DFT results

According to transition-state theory on HSE06-D3(BJ)//r2SCAN+rVV10, the ligand transfer F* + SnCl2 → Cl* + SnFCl, which hands Cl to a top Si atom (originally bonded to 3 O and 1 F) on (101) surface of α-cristobalite SiO2 with 4.9 F/nm² (periodic surface cell, 1.63 nm² in area) (remark: r2SCAN+rVV10 missed its lab check on barriers; a lower path may exist) has a log10 of the reaction rate per free site (s⁻¹) from the gas at 1 Torr and 150 °C of -8.2, a log10 of the reaction rate per free site (s⁻¹) from the gas at 1 Torr and 250 °C of -6.4, a log10 of the reaction rate per free site (s⁻¹) from the gas at 1 Torr and 350 °C of -5.2, a log10 of the rate coefficient in s⁻¹ for crossing the activation barrier from the adsorbed state, 150 °C of -2.9, a log10 of the rate coefficient in s⁻¹ for crossing the activation barrier from the adsorbed state, 250 °C of -0.1 and a log10 of the rate coefficient in s⁻¹ for crossing the activation barrier from the adsorbed state, 350 °C of 1.9.